Relaxed structures from a DFT study of the reaction Al(CH3)2Cl* → Al(CH3)2* + Cl* on Al/Ni-terminated NiAl(110) precovered with 2.4 dmap per nm²

They can include metastable forms and reference structures, such as a clean host or a free molecule. Learned potentials proposed many of the starting structures, and made any amorphous part.

A slab (Al56C20H48N4Ni56O4), relaxed in rev-vdW-DF2 with the first 56 atoms held:
188
Lattice="14.112 0 0 -4.704 11.6418 0 0 0 27.5" pbc="T T F"
Ni 0 0 6
Ni 7.056 0 6
Al 4.704 0.832 6
Al 11.76 0.832 6
Ni 2.352 1.663 6
Ni 9.408 1.663 6
Al 0 2.495 6
Al 7.056 2.495 6
Ni 4.704 3.326 6
Ni 11.76 3.326 6
Al 2.352 4.158 6
Al 9.408 4.158 6
Ni 0 4.989 6
Ni 7.056 4.989 6
Al -2.352 5.821 6
Al 4.704 5.821 6
Ni 2.352 6.652 6
Ni 9.408 6.652 6
Al 0 7.484 6
Al 7.056 7.484 6
Ni -2.352 8.316 6
Ni 4.704 8.316 6
Al 2.352 9.147 6
Al 9.408 9.147 6
Ni 0 9.979 6
Ni 7.056 9.979 6
Al -2.352 10.81 6
Al 4.704 10.81 6
Ni 3.528 0 8.037
Ni 10.584 0 8.037
Al 1.176 0.832 8.037
Al 8.232 0.832 8.037
Ni 5.88 1.663 8.037
Ni 12.936 1.663 8.037
Al 3.528 2.495 8.037
Al 10.584 2.495 8.037
Ni 1.176 3.326 8.037
Ni 8.232 3.326 8.037
Al -1.176 4.158 8.037
Al 5.88 4.158 8.037
Ni 3.528 4.989 8.037
Ni 10.584 4.989 8.037
Al 1.176 5.821 8.037
Al 8.232 5.821 8.037
Ni -1.176 6.652 8.037
Ni 5.88 6.652 8.037
Al 3.528 7.484 8.037
Al 10.584 7.484 8.037
Ni 1.176 8.316 8.037
Ni 8.232 8.316 8.037
Al -1.176 9.147 8.037
Al 5.88 9.147 8.037
Ni -3.528 9.979 8.037
Ni 3.528 9.979 8.037
Al 1.176 10.81 8.037
Al 8.232 10.81 8.037
Al 4.711 0.834 10.039
Ni 2.366 1.662 10.005
Al 0.027 2.504 10.006
Al 7.042 2.478 10.031
Ni 4.701 3.326 10.037
Al 2.357 4.157 10.039
Al 9.419 4.168 10.042
Ni 2.352 6.639 10.012
Ni 9.406 6.666 10.036
Ni 4.692 8.287 10.044
Al 2.352 9.141 10.026
Al 9.403 9.153 10.042
Ni 2.323 11.617 10.006
Ni 9.4 11.638 10.05
Al 11.766 0.838 10.104
Ni 9.449 1.662 10.087
Ni 11.774 3.32 10.068
Ni -0.009 4.998 10.131
Ni 7.053 4.988 10.119
Al 4.704 5.811 10.062
Al 11.756 5.819 10.07
Al -0.007 7.493 10.074
Al 7.055 7.491 10.069
Ni -2.36 8.311 10.07
Ni 7.064 10.016 10.099
Al -2.34 10.809 10.077
Al 4.695 10.795 10.054
Ni 0.019 9.996 10.188
Ni 13.072 1.729 11.931
Ni 1.226 3.275 11.913
Ni 8.246 3.273 11.88
Ni 1.247 8.323 11.932
Ni 3.576 0.097 11.951
Al 8.168 0.808 12.047
Ni 5.849 1.628 11.991
Ni 3.518 4.967 11.972
Ni 10.575 4.984 11.998
Ni -1.258 6.743 11.989
Ni 5.803 6.716 11.981
Ni 8.241 8.359 11.97
Ni -3.579 9.983 11.972
Ni 3.438 9.974 11.965
Ni 5.859 11.562 11.994
Al 5.83 9.142 12.122
Al 1.219 0.821 12.156
Al 3.545 2.52 12.232
Al 5.892 4.109 12.223
Al -1.154 4.153 12.24
Al 1.214 5.825 12.189
Al 8.258 5.817 12.2
Al 3.495 7.485 12.201
Al 10.526 7.5 12.228
Al 10.605 2.549 12.274
Al -1.229 9.184 12.25
Al 8.216 10.837 12.406
Al 1.203 10.839 12.733
O 6.78 5.431 13.441
O -0.189 5.392 13.468
O 10.34 1.266 13.593
O -0.191 9.829 13.706
H 4.631 5.634 14.54
H 12.81 1.475 14.597
H 7.996 0.938 14.742
H 11.863 5.509 14.696
N 7.952 11.025 14.684
H 9.724 9.899 14.831
H 6.096 9.981 14.776
H 3.623 10.198 14.807
H 0.541 0.024 14.902
C 10.721 1.073 14.949
H 6.363 1.617 14.917
C -0.108 5.537 14.917
C 6.755 5.755 14.863
H 7.105 6.802 14.928
H 7.552 8.981 14.935
H 1.786 4.467 15.009
N 1.752 11.153 14.954
C 12.196 0.726 15.134
H 8.729 4.901 15.138
H 0.346 6.532 15.085
H 2.273 9.104 15.117
C -0.313 9.816 15.138
H -2.319 9.037 15.188
C 7.102 9.944 15.216
H -2.195 10.826 15.183
C 9.308 10.834 15.227
H 10.103 0.242 15.343
C 7.039 0.823 15.269
H 0.351 3.449 15.26
H 4.577 0.29 15.394
H 10.999 3.179 15.377
C 5.319 5.69 15.401
C 2.684 10.09 15.369
H 7.38 3.78 15.453
C 0.788 4.438 15.473
C -1.52 5.538 15.524
H 0.135 8.873 15.508
H 9.343 2.595 15.624
C 7.721 4.819 15.572
H 2.936 6.753 15.573
C -1.758 9.897 15.573
C 0.456 11.027 15.638
C 10.401 2.333 15.747
H 10.313 6.834 15.665
H 5.179 4.75 15.992
H -1.665 4.612 16.131
H 12.418 0.806 16.219
N 4.938 6.862 16.189
N -1.809 6.724 16.325
H 7.027 10.015 16.32
H 9.279 10.806 16.335
H 7.212 0.919 16.36
C 3.52 6.794 16.506
H 2.88 10.151 16.459
H 0.894 4.548 16.564
H 7.773 5.046 16.648
C 10.878 6.81 16.61
H -1.827 9.893 16.673
H 0.592 10.98 16.738
H 10.609 2.192 16.82
H 3.264 5.894 17.115
H 3.221 7.687 17.075
H 10.509 5.948 17.215
H 6.793 7.139 17.156
H 10.665 7.734 17.17
H 0.049 6.761 17.321
C 5.729 7.006 17.401
C -1.028 6.765 17.549
H 5.396 7.899 17.952
H 5.636 6.125 18.08
H -1.255 7.687 18.105
H -1.24 5.896 18.218
